{"compound": "clean Al(111) surface after addition of 14.5 F/nm²", "system": "recoil ejection of AlF from the surface, kick along the outward normal to the group AlF as a whole, which has 1 Al-Al and 4 Al-F bonds to the surface and whose Al lies 1.46 Å below the highest atom, 0.83 nm² cell at 0 K", "method": "r2SCAN molecular dynamics", "remark": "not checked against measurements", "outward E_kin of AlF2 after escape (estimate for 8.315 eV recoil) [eV]": 0.08, "outward E_kin of AlF2 after escape (estimate for 9.903 eV recoil) [eV]": 1.59, "outward E_kin of AlF2 after escape (estimate for 11.68 eV recoil) [eV]": 2.47}